amorphous SiO2 with 4.1 OH/nm², (benzene)(1,3-cyclohexadiene)ruthenium adsorbed on a full inhibitor layer of bis(dimethylamino)dimethylsilane (bound by SiMe2(NMe2)2 + H* → SiC4H12N* + C2H7N; 2.1 per nm²), less one molecule per cell,, 1.45 nm² periodic slab, gas held at 10 Pa | transition-state theory on r2SCAN+rVV10 (remark: not checked against measurements; one patch of a glass that a learned potential made; the reference layer relaxed to a lower form; the slab has a lower form; with estimated vibrations) | log10(equilibrium coverage) of the molecularly adsorbed species at 250 °C, as a fraction of sites and with reactions neglected -7.3